Task: estimate the DFT-PBEsol result for wurtzite-structure ZnS with 16.7% of its cation sites occupied by Ca (cell and ions relaxed to zero stress, one Zn40Ca8S48 SQS cell, single ferroelectric domain) (remark: not checked against measurements; uncertain, as one strain is very soft; functionals disagree widely).
Answer: piezoelectric constant d33 16.3 pm/V